DFT-r2SCAN run on anduoite (RuAs2), (101) surface finished: work function φ = 4.8 eV
DFT-r2SCAN run on Cu2Al(11-22) surface [#178] finished: work function φ = 4.7 eV
DFT-r2SCAN run on TlMo3Se3(10-10) surface [#176] finished: work function φ = 3.8 eV
DFT-r2SCAN run on MgZrRh2(11-21) surface [#194] finished: work function φ = 3.9 eV
DFT-r2SCAN run on body-centered cubic Ba(110) surface finished: work function φ = 2.4 eV; vs measured: Ba (bcc, Im-3m): work function 2.5 eV (photoelectric)
r2SCAN+rVV10 run on Ce2MnN3(001) surface [#71] finished: work function φ = 2.1 eV
DFT-r2SCAN run on fluorite-type PtAl2 [Fm-3m], (331) surface finished: work function φ = 4.5 eV
DFT-r2SCAN run on ZrZnGa2 [P42/mmc], (112) surface finished: work function φ = 4.4 eV
DFT-r2SCAN run on PdAl3(010) surface [#63] finished: work function φ = 4.5 eV
DFT-r2SCAN run on HfMoSi(210) surface [#62] finished: work function φ = 4.4 eV
DFT (LDA) run on ScHf8TiN12(132) surface [#12] finished: work function φ = 3.2 eV
DFT-r2SCAN run on Os2TaSi [Fm-3m], (331) surface finished: work function φ = 4.8 eV